Computed values

ferroelectric orthorhombic HfO2, defect pair of a Ti substitutional on Hf and a Zr substitutional on Hf, charge -1, spin 1/2, about C1 symmetry, nucleus: Hf with 7 O at 2.05 to 2.26 Å, 3.54 Å from the atom with the most spin | DFT-HSE06 (remark: the electron may be partly the host's own) | site spin magnetisation (Voronoi-cell integration) 0.000 electrons
4H-SiC (space group P63mc), interstitial Rh, 4H polytype, charge 0, spin 1/2, about C1 symmetry, nucleus: C with 4 Si at 1.81 to 2.03 Å and 1 Rh at 2.18 Å, 3.34 Å from the atom with the most spin | r2SCAN on HSE06 geometries | site spin magnetisation (Voronoi-cell integration) 0.036 electrons
Si, defect pair of a substitutional Zn dopant and an interstitial Cr atom, charge +1, spin 3/2, about C3v symmetry, nucleus: Si with 4 Si at 2.36 to 2.40 Å and 1 Cr at 2.87 Å, 2.87 Å from the atom with the most spin, mean of 3 alike | PBEsol on HSE06 geometries (remark: may be spin-contaminated) | site spin magnetisation (Voronoi-cell integration) 0.036 electrons
monoclinic ZrO2 (space group P21/c, No. 14), defect pair of a Sc substitutional on Zr and a vacancy on the O sublattice, charge +2, spin 1/2, on the O site with 3 Zr at a mean 2.09 Å, about C1 symmetry, nucleus: Zr with 6 O at 2.03 to 2.26 Å, 3.61 Å from the atom with the most spin | DD-PBE0 on HSE06 geometries | site spin magnetisation (Voronoi-cell integration) -0.001 electrons
HfZrO4 (space group Pc, No. 7), Fe substitutional on Hf, polar orthorhombic phase, Hf and Zr in alternate (001) planes, charge +1, spin 5/2, about C1 symmetry, nucleus: Fe with 6 O at 1.86 to 2.16 Å, part of the defect and with the most spin | DD-PBE0 on HSE06 geometries (remark: a lower, rearranged state exists) | site spin magnetisation (Voronoi-cell integration) 3.606 electrons